| Compound | Symmetry | System | Functional | Remark | Highest-frequency Γ mode without LO–TO splitting [cm-1] | experiment |
|---|---|---|---|---|---|---|
| zinc-blende AlP | F-43m | +3.6% uniaxial strain along [111] | PBEsol | without LO-TO splitting | 427 | unstrained AlP (F-43m): zone-centre TO phonon 54.6 meV (300 K) |